Calculated properties

compound, case, method, remark, initial-state chemical shift of the O 1s binding energy from its mean in the defect-free film [eV], initial-state O 1s core-level shift (CLS) from the same atom's binding energy in the pristine structure [eV]
amorphous-phase InGaZnO4, "O atom (bonded to 1 In and 2 Ga; 2.50 Å from the defect) at interstitial H (charge +1; as a hydroxyl; nearest metals Zn at 2.2 Å, In at 2.5 Å, In at 2.6 Å, Ga at 2.6 Å and In at 2.7 Å)", r²SCAN, "not checked against measurements; a learned potential made the glass; without the cell's charged background, about 0.2 eV higher per unit of positive charge; with the core hole its sign may differ", 0.12, 0.20